DFT results

Calculations on AgMnAuAsTe4 (I-4, No. 82) with PET-OMat-S (machine-learned potential) yield a softest optical mode frequency at q = 0 (negative if unstable) of 27.42 cm-1.
With MACE-MPA-0 (machine-learned potential), we obtain for Zr2PbB (R-3m, No. 166) a softest optical mode frequency at q = 0 (negative if unstable) of 43.97 cm-1.
With HSE, we obtain for BeSnPSb (Cc, No. 9) a softest optical mode frequency at q = 0 (negative if unstable) of 76.80 cm-1.
Calculations on ZrRhGa (Pnma, No. 62) with SevenNet-l3i5 (machine-learned potential) yield a softest optical mode frequency at q = 0 (negative if unstable) of 62.15 cm-1.
With GGA-PBEsol, we obtain for Cd3Mg2S3Te2 (I-4m2, No. 119) a softest optical mode frequency at q = 0 (negative if unstable) of 34.42 cm-1.
Calculations on C4H12I2CuN20 (P4nc, No. 104) with rVV10 yield a softest optical mode frequency at q = 0 (negative if unstable) of -25.65 cm-1.
With GGA-PBEsol, we obtain for 6H-Ba4Ta2O9 (P6_3/m, No. 176) (+2.4% uniaxial strain along [1-100], other dimensions held) a softest optical mode frequency at q = 0 (negative if unstable) of 36.45 cm-1, an average ε_∞ of 3.908 and a n_∞ (orientational average) of 1.977.
With PET-OMat-S (machine-learned potential), we obtain for OsPt6Ni (P4/mmm, No. 123) a softest optical mode frequency at q = 0 (negative if unstable) of 80.58 cm-1.